DFT results

At the r²SCAN on r²SCAN+rVV10 geometries level, a vacancy of O at the 180° domain wall on (010) in polar orthorhombic (Pca21) HfO2 (with the tetragonal pattern kept and the polar layers in register, charge +1, defect at (0.25, 0.25, 0.25) of the non-polar parent's cell, 4-fold O site, one defect per 53 Å² of wall, wall moving with oxygen staying in its cation tetrahedron) (remark: not checked against measurements; uncorrected for its images' field, which can attract the wall) shows an activation energy for the domain wall to step through the defect (easier direction) of 0.053 eV, a domain-wall step barrier through the defect, harder direction of 0.419 eV, a maximum cumulative energy rise as the domain wall passes the defect, easier direction of 0.750 eV and a largest overall uphill energy for the domain wall to get past the defect, harder of the two directions of 0.752 eV. According to hybrid DFT (HSE06), tungsten at the aluminum position (W_Al) in aluminum nitride (AlN) (charge 0, spin 3/2, about Cs symmetry, nucleus: N with 3 Al at 1.87 to 1.89 Å and 1 W at 2.00 Å, 2.0 Å from the atom with the most spin, mean of 2 alike) (remark: the ground state is unsure) has a ¹⁴N isotropic hyperfine coupling constant of -0.41 MHz, a nitrogen-14 anisotropic hyperfine parameter (A∥ − a)/2 of 1.28 MHz, an e²Qq/h (¹⁴N) of -0.57 MHz, a η_EFG of 0.27, a spin-up minus spin-down electron count in the atom's Voronoi cell of 0.122 electrons and a spin-up minus spin-down p occupation in the atom's PAW sphere of 0.033 electrons. At the PBEsol on r²SCAN+rVV10 geometries level, perovskite CaTiO3 with 1 Pb for Ca in 8 formula units (stress-free, space group Pm, pseudocubic axes a ≤ b ≤ c) (remark: not checked against measurements) shows an a-axis Born effective charge averaged over the Ti atoms of 7.00 e, a bb component of the Born effective charge tensor averaged over Ti sites of 6.81 e, a mean titanium Born dynamical charge along c of 6.83 e, an a-axis Born effective charge averaged over the O atoms of -3.19 e, a bb component of the Born effective charge tensor averaged over O sites of -3.15 e and a mean oxygen Born dynamical charge along c of -3.15 e. According to rev-vdW-DF2, the reaction Rh(CH2CHCHCH2)(Cp)* → Rh(CH2CHCHCH)(Cp)* + H* on Rh(111) precovered with 1.9 (Cp) per nm² (surface cell area 1.57 nm²) (remark: this method missed its lab check on clean surfaces' barriers; an adsorbate's ring lies on the surface, and has nearly left its metal; an adsorbed state may be short-lived) has an energy barrier for the surface reaction from the adsorbed initial state of 0.62 eV. At the ωB97X-D3(BJ) level, the product complex of the gas-phase ligand exchange Pt(CH3)2(cod) + SiCl4 → Pt(CH3)(cod)Cl + SiCl3CH3 (singlet; cod: 1,5-cyclooctadiene) shows a Si-C internuclear distance for the bond formed in going from reactants to products of 1.83 Å and a Mayer bond order for the silicon–carbon bond established in the course of the reaction of 1.21. According to ωB97M-V/SMD//B3LYP-D4, the third transition state in the aqueous cleavage of the Sn-O bond of Sn(OH)3-OSn(OH)2CH3 (a cluster model of a tin-oxo resist) by HF2⁻ (3 further explicit waters, etchant at 1 mol/L, a path on which the metal first binds the new group; at this point: Sn-O breaks) has a Wiberg index of the scissile Sn–O bond to the leaving group of 0.06, an intrinsic atomic orbital (IAO) charge on the Sn center of 2.00 e and a charge of the departing O atom in the intrinsic atomic orbital basis of -0.89 e. At the DFT-PBEsol level, the band of the antisymmetric N-H stretch of NH2 bonded to Hf (one mode per cell) at the reacting site after the step O-HfI3* + NH3 → O-HfI2(NH2)* + HI (earlier: HfI4 binds at O-H and loses I as HI) on α-cristobalite SiO2(101) with 4.9 single silanols per nm² (1.6 nm² cell) (remark: not checked against measurements; another conformer than in r2SCAN+rVV10; the product may have lower forms; rough, from few k-points) shows an infrared band strength per cell, summed over the two in-plane axes of 4.9 km/mol. According to hybrid DFT (HSE06), a Si vacancy with added H near the interface of SiO2 on the polar faces of 4H-SiC (0.7 Å into the 4H-SiC from interface 1, the Si face, (0001), of 4H-SiC against SiO2) (remark: one site in one model) has a total spin magnetic moment (q = 0) of 1 μ_B, a nearest-neighbor distance of the H atom, to C, charge state 0 of 1.096 Å, an intrinsic atomic orbital (IAO) partial charge of H in charge state 0 of 0.22 e and a largest Hirshfeld atomic magnetic moment, on C, in charge state 0 of 0.59 μ_B. At the rev-vdW-DF2 level, Al(CH3)3 adsorbed on Al/Sc-terminated Al3Sc(111) precovered with 2.5 (MeCp) per nm² (2.03 nm² cell) (remark: the surface itself rearranges; may include a further rebuilding of the surface) shows a net Bader charge of the adsorbate of -0.02 e, a work function shift upon adsorption of 0.33 eV and a largest harmonic frequency of the adsorbed species of 3002 cm-1. According to PBEsol on HSE06 geometries, Cl on O's site next to La on Zr's site in monoclinic ZrO2 in P21/c (charge +1, spin 1/2, on the O site with 3 Zr at a mean 2.09 Å, about C1 symmetry, nucleus: Zr with 7 O at 2.06 to 2.26 Å, 2.26 Å from the atom with the most spin) (remark: this charge is never the stable one) has a quadrupole interaction constant eQV_zz/h for zirconium-91 of -31.8 MHz and a spin-up minus spin-down electron count in the atom's Voronoi cell of -0.005 electrons. At the DFT (r2SCAN) level, an O atom (bonded to 4 In; 3.57 Å from the defect) at an O vacancy (charge +2; the missing O was bonded to 3 In and 1 Ga; nearest metals Ga at 2.3 Å, In at 2.6 Å, In at 2.6 Å, In at 2.6 Å and Zn at 2.7 Å) in amorphous In-Ga-Zn-O (In:Ga:Zn = 4:1:1) (remark: not checked against measurements; a learned potential made the glass; without the cell's charged background, about 0.2 eV higher per unit of positive charge; with the core hole its sign may differ) shows an O 1s binding energy shift without final-state effects, relative to the O average in the defect-free film of 0.02 eV and an O 1s BE shift (initial state only, same atom, defective minus pristine) of 0.20 eV. At the DFT-PBEsol level, polar orthorhombic (space group No. 29) Hf₀.₅Zr₀.₅O₂ co-substituted with La (12.5% of cation sites) and Ti (6.25% of cation sites) plus compensating O-site vacancies (3.12% of O sites) (stress-free, one Hf₁₃Zr₁₃La₄Ti₂O₆₂ SQS, monodomain, 1 = long axis, 3 = polarization direction with fluorite as the nonpolar reference) (remark: not checked against measurements) shows an elastic modulus C11 of 267 GPa, an elastic modulus C22 of 335 GPa, an elastic modulus C33 of 326 GPa, an elastic modulus C23 of 121 GPa, an elastic modulus C13 of 84 GPa and an elastic modulus C12 of 121 GPa. At the rev-vdW-DF2 level, the reaction Ru(EtCp)(dmpd)* → Ru(EtCp)* + dmpd* on Ru(0001) precovered with 7.5 NH per nm² (1.59 nm² cell, dmpd: 2,4-dimethylpentadienyl) (remark: the layer has a lower arrangement that the search missed; DFT didn't follow the whole path) shows a ruthenium-carbon distance in the activated complex (bond being broken) of 2.19 Å, a rigid-slab imaginary frequency at the first-order saddle point, given as a positive number of 95 cm-1, a net adsorbate charge at the transition state from Bader analysis of -0.15 e and a zero-point energy correction to the forward activation energy of -0.06 eV. At the optB88-vdW//rev-vdW-DF2 level, SiH₂Cl₂* on Si-terminated CoSi₂(111) at a preadsorbed EtCp coverage of 3.4 nm⁻² (surface cell area 1.49 nm²) (remark: the same calculation in rev-vdW-DF2 missed its lab check on clean surfaces; the layer has a lower arrangement that the search missed) shows a surface binding energy of the adsorbate, E_b (negative if bound) of -0.54 eV. According to r²SCAN+rVV10, the reaction Se-Se + HCl → Se-Cl + H-Se of one molecule with one Se-Se bond in vitreous GeSe₂ (at one 2.35 Å bond picked as typical, with the attacked Se bonded to 1 Se and 1 Ge, and the leaving Se to 1 Se and 1 Ge at an angle of 99° to the bond, at the transition state) (remark: a learned potential made the glass; other bonds change too) has a Bader charge on the attacked Se atom of -0.13 e, a net atomic charge of the leaving Se from Bader analysis of -0.56 e, a Bader charge on the Cl atom of the molecule of -0.51 e and a Bader effective charge of the H atom that undergoes transfer of 0.30 e. At the PBEsol ΔSCF on r²SCAN+rVV10 geometries level, a C atom (in C3H8AlO2; bonded to 3 H and C; one of 2 alike) of the adsorbed product of the step O-AlMe(OiPr)* + H2O → O-Al(OH)(OiPr)* + CH4 (earlier: AlMe2(OiPr) monomer binds at O-H and loses Me as CH4) on hydroxylated (0001) slab of hexagonal La₂O₃ (OH coverage: 10.0 nm⁻²) (adsorption density 0.83 nm⁻²) (remark: its lab check passed, but had no case like this; one of several forms of this termination; the surface is metastable, as it has a lower form; the product may have lower forms; a little less sure, as it converged slowly) shows a C 1s core-level binding energy (CLBE, from the surface's pre-adsorption vacuum level, aligned to one measured peak) of 288.71 eV. According to DFT (r2SCAN), the O atom (of those within 4 Å) whose 1s level changes most at an O vacancy (charge 0) in amorphous In-Ga-Zn oxide (In:Ga:Zn = 5:1:3) (remark: such values missed their lab check; a learned potential made the glass; some sites may ionize in a larger cell; some sites aren't minima in HSE06) has an unsigned ¹⁷O QCC (C_Q), avg. of 21 sites of 4.14 MHz, a ¹⁷O NMR quadrupolar coupling magnitude abs(C_Q), lowest of 21 sites of 1.86 MHz, an unsigned ¹⁷O QCC (C_Q), max. over 21 sites of 6.33 MHz, a site-to-site variation in the absolute ¹⁷O quadrupole coupling constant C_Q (1σ, 21 sites) of 1.21 MHz, an unsigned ¹⁷O QCC (C_Q), avg. of the 6 O(2 In, 1 Ga) sites of 4.88 MHz and an unsigned ¹⁷O QCC (C_Q), avg. of the 5 O(3 In, 1 Zn) sites of 3.57 MHz. At the PW6B95-D3(BJ)//ωB97X-D3(BJ) level, the Ta(CH₃O)₃(NH₂)₂···NH₃ precursor complex on the gas-phase protolysis pathway to Ta(CH₃O)₂(NH₂)₃ + CH₃OH (2S+1 = 1) (remark: not checked against measurements) shows an enthalpy relative to the separated reactants at 298 K of -34.5 kJ mol⁻¹. At the r²SCAN on HSE06 geometries level, La on Hf's site next to a vacancy of O in HfZrO4 in Pc (polar orthorhombic phase, Hf and Zr in alternate (001) planes, charge 0, spin 1/2, on the O site with 2 Hf and 1 Zr at a mean 2.11 Å, about C1 symmetry, nucleus: Zr with 6 O at 2.04 to 2.23 Å, with the most spin) (remark: the isotropic part is numerically unsure by about 3 MHz; the isotropic part lacks core polarization; in a test radical the isotropic part was over 25% off the all-electron value) shows an isotropic hyperfine parameter a for zirconium-91 of -93.1 MHz. According to HSE06-D3(BJ) on r²SCAN+rVV10 geometries, a bilayer of MoSiGeN4 (N-Ge-N-Mo-N-Si-N from the bottom) on MoSi2N4 in AbBcBbA AcCbCcA stacking (anion positions in capital letters, lowest plane first, strained to remove the lattice mismatch) (remark: not checked against measurements; sensitive to the layer spacing, which this method didn't relax) has a relative energy with respect to AbBcBbA BaAcAaB stacking of 113.25 meV per unit cell. At the HSE06 ΔSCF level, a Ga atom (bonded to 4 O at 1.76 to 1.89 Å; 2.8 Å from the defect's centre; 2.0 Å into the amorphous InGa3Zn2O8 from the interface) at an O vacancy with added F (charge +1; 1.1 Å into the amorphous InGa3Zn2O8 from the interface) in a stack of a-HfO₂ on a-InGa₃Zn₂O₈ (remark: atoms' shifts narrowly missed their lab check; one small model of the interface; includes a wider rearrangement of the stack) shows a Ga 2p core-level shift relative to the same atom in the defect-free structure of 0.27 eV. At the DD-PBE0 on r²SCAN geometries level, Mo interstitial in a-Y₂Si₂O₇ (energetically preferred site of each cell, arithmetic mean over cells) (remark: not checked against measurements; a learned potential made the glass) shows a transition level (5+/4+) above E_v of 2.11 eV, a transition level (4+/3+) above E_v of 3.02 eV, a triple donor level (3+/2+) above E_v of 3.97 eV, a double donor level (2+/+) above E_v of 4.77 eV and a donor level (+/0) above E_v of 5.28 eV. At the ωB97M-V/SMD//B3LYP-D4 level, the aqueous oxidation of the Si-Si bond of SiH(OSiH3)2-SiH3 (a cluster model of silicon's native oxide) by H2O2 with NH3 (3 further explicit waters, etchant at 1 mol/L, its parts already together, multistep oxidation) (remark: this method missed its lab check; rough, as its top isn't a saddle) shows a gas-phase electronic component of the free-energy barrier at 25 °C of 24.7 kJ mol⁻¹, an implicit solvation term in ΔG‡ (25 °C) of -32.4 kJ mol⁻¹, a ZPE contribution to ΔG‡ at 25 °C of 6.5 kJ mol⁻¹, a thermal enthalpy term ΔH‡_therm of the Gibbs energy of activation at 25 °C of -1.5 kJ mol⁻¹ and a -TΔS term in the Gibbs free energy barrier at 25 °C of 60.1 kJ mol⁻¹. According to hybrid DFT (HSE06), an O vacancy near the interface of orthorhombic HfO2(100) on amorphous SiO2 (1.8 Å into the orthorhombic HfO2 from interface 1, at a site bonded to 3 Hf) (remark: one site in one model; a metastable level; the defect moves or rebonds away from this site; this method missed its lab check; includes rebonding) has a vertical +1 → +2 transition level above the valence band maximum of orthorhombic HfO₂ of 2.06 eV and a configuration coordinate displacement ΔQ for the +2/+1 transition of 16.4 amu^½ Å.